Calculations on Pd3PtCu2Al2 (Fmm2) with DFT (r2SCAN) yield a transverse acoustic velocity v$_{T}$ in polycrystalline form of 2.298 km/s and a Debye characteristic temperature from elastic data of 322.6 K.
With r2SCAN+rVV10, we obtain for the (11-20) surface of CuAlSe2 (R3m) (7.9 Å film) a valence band maximum below the vacuum level of 5.4 eV.
With DFT (r2SCAN), we obtain for a (001) slab of Pt$_{2}$NiCu$_{3}$ (I4$_{1}$/amd) (t$_{film}$ = 16.5 Å) an E$_{vac}$ − E$_{F}$ of 5.3 eV.
With hybrid DFT (HSE06), we obtain for a (11$\bar{2}$0) slab of GeSi$_{3}$C (R$\bar{3}$m) (t$_{film}$ = 5.4 Å) (remark: doubtful: it includes the strain energy of another functional's geometry) a surface energy σ of 1.1 J/m2.
With hybrid DFT (HSE06), we obtain for a (010) slab of RuCo$_{4}$Ni (Amm2) (t$_{film}$ = 3.8 Å) a D(E) averaged from about 0.2 eV below to about 0.2 eV above E$_{F}$ of 0.181 states/eV per atom, a spin polarization ratio near the Fermi energy of 15.44 % and a largest atomic spin magnetic moment of 2.285 μB.
With PET-MAD-S 1.6 (machine-learned potential), we obtain for HfZr6In (P-6m2) an elastic modulus C$_{44}$ of 26.87 GPa and a Poisson's ratio (Voigt–Reuss–Hill average) of 0.432.
Calculations on Au on the Co site (Au$_{\mathrm{Co}}$) in HfFeCo$_{4}$ (F$\bar{4}$3m) (1/16 substitution) with DFT-PBEsol yield a D(E) averaged from about 0.4 eV below to about 0.4 eV above E$_{F}$ of 1.214 states/eV per atom, a spin polarization ratio near the Fermi energy of -60.99 %, a total spin moment per cell of 28.47 μB and a largest atomic spin magnetic moment of 2.788 μB.
With PBEsol+DMFT, we obtain for a (100) slab of ScPtPdZn (I$\bar{4}$m2) (t$_{film}$ = 4.1 Å) a largest long-lived d-shell local moment in the paramagnetic state of 0.009 μB, an instantaneous d-shell moment (maximum over sites) of 0.633 μB and a mass enhancement m*/m of 1.004.
With DFT (r2SCAN), we obtain for the (0001) surface of Au2CuZn4 (R-3m) (13.6 Å film) a surface energy σ of 0.9 J/m2.
With r2SCAN+SOC, we obtain for the neutral Hf vacancy (V$_{\mathrm{Hf}}$) (3-fold site) in Hf$_{4}$ZnN$_{2}$ (P2$_{1}$/m) (28-atom simulation cell) a D(E) averaged from about 0.4 eV below to about 0.4 eV above E$_{F}$ of 0.373 states/eV per atom.
Calculations on Cd substituting for Al (12-fold site) in IrCuAl2 (Cmme) (1 in 24) with MACE-MPA-0 (machine-learned potential) yield a ΔE$_{sub}$ of 2.2 eV.
With hybrid DFT (HSE06), we obtain for a (110) slab of NbRu$_{3}$Ge$_{2}$ (P4/mmm) (t$_{film}$ = 10.6 Å) a calculated electronic band gap of 0.0 eV.
With PBEsol+D3(BJ), we obtain for the (010) surface of lithium azide (LiN3) (C2/m) (11.5 Å film) a calculated minimum direct band gap of 3.895 eV.
With r2SCAN+SOC, we obtain for NbRuAu (Cmcm) a D(E) averaged from about 0.2 eV below to about 0.2 eV above E$_{F}$ of 0.445 states/eV per atom.
Calculations on Mg$_{5}$Ga$_{4}$Al$_{4}$ (P$\bar{1}$) with hybrid DFT (HSE06) yield a D(E) averaged from about 0.4 eV below to about 0.4 eV above E$_{F}$ of 0.325 states/eV per atom.
With SevenNet-l3i5 (machine-learned potential), we obtain for CsSmS$_{2}$ (P6$_{3}$/mmc) a shear modulus (VRH average) of 20.93 GPa, a Young's modulus (Voigt–Reuss–Hill average) of 53.15 GPa, an elastic modulus C$_{11}$ of 69.82 GPa, an elastic modulus C$_{12}$ of 23.70 GPa, an elastic modulus C$_{13}$ of 22.41 GPa and an elastic modulus C$_{33}$ of 69.32 GPa.
Calculations on the (11-20) surface of La2BiTe (R-3m) (6.9 Å film) with r2SCAN+D4 yield a surface energy σ of 1.0 J/m2.
Calculations on Ir on the Al site (Ir$_{\mathrm{Al}}$) (site 1 of 4) in kyanite (Al$_{2}$SiO$_{5}$) (1/8 substitution) with BLYP (remark: doubtful: it includes the strain energy of another functional's geometry) yield a ΔE$_{sub}$ of 7.4 eV.
Calculations on a neutral La-on-Au antisite defect (La$_{\mathrm{Au}}$) (site 1 of 3) in La$_{2}$Au$_{4}$GaSi$_{3}$ (P$\bar{4}$m2) (vs. pure elements, 30 atoms/cell) with DFT-PBEsol yield a formation enthalpy of 1.8 eV.
Calculations on Ge on the As site (Ge$_{\mathrm{As}}$) (site 3 of 3) in Al$_{6}$As$_{5}$Sb (P$\bar{4}$m2) (1/20 substitution) with DFT (r2SCAN) yield a cell length a of 4.067 Å, a cell parameter along the c axis of 17.38 Å, an average nearest-neighbor distance at the 4-coordinate dopant site of 2.456 Å and a per-atom volume change ΔV/V$_{0}$ of 0.224 %.
With DFT (r2SCAN), we obtain for Mn$_{2}$CoAl$_{3}$ (P4/mmm) a D(E) averaged from about 0.4 eV below to about 0.4 eV above E$_{F}$ of 0.432 states/eV per atom, a spin polarization ratio near the Fermi energy of -30.34 % and a largest atomic spin magnetic moment of 2.888 μB.
With r2SCAN+rVV10, we obtain for a 2D sheet of Al$_{2}$Se$_{3}$ (P3m1) (1-layer slab) (remark: doubtful) a valence band maximum below the vacuum level of 6.9 eV.
Calculations on Li$_{9}$Sb$_{2}$As (Immm) with DFT-PBEsol (remark: doubtful) yield an orientationally averaged electronic relative permittivity ε$_{r}$,∞ of 9.609 and a static refractive index n(0) averaged over directions of 3.100.
With DFT (r2SCAN), we obtain for Ag$_{2}$HgGeSSe$_{3}$ (Cm) an E$_{f}$ of -0.3 eV/atom.